Simulation summary

Within r2SCAN+rVV10, 4H hexagonal SmAlO3 (stress-free, space group P31c) (remark: not checked against measurements; the 4H hexagonal cell's phonons weren't tested) is found to have a mean bond distance around Sm of 2.473 angstrom, an effective coordination number of Sm of 7.6, a mean bond distance around Al of 1.882 angstrom and an effective coordination number of Al of 5.9.